crystal & space group & method & result & experiment \\
\hline
rock-salt titanium nitride & Fm$\bar{3}$m & WC & DOS within ~0.2 eV of E$_F$ 0.404 states/eV per atom; avg. Fermi velocity v$_F$ 7.287 10⁵ m/s; isotropic shear modulus μ (Hill approximation) 197.9 GPa; E$_{VRH}$ 485.0 GPa; elastic modulus C$_{11}$ 627.6 GPa; elastic modulus C$_{12}$ 127.9 GPa & shear modulus = 173 GPa (Brillouin scattering), Young's modulus = 350 GPa, C11 = 631 GPa (cubic), C12 = 165 GPa (cubic) \\
Cu4 Rb1 S3 & P4/mmm & r2SCAN & lattice parameter a 3.895 Å; unit-cell parameter c 9.465 Å; ρ 5.039 g cm⁻³; mean NN distance 2.456 Å & a = 3.928, c = 9.43 Å (KCu4S3 type, single crystal, X-ray diffraction), density = 4.975 g/cm³ (tetragonal, X-ray density) \\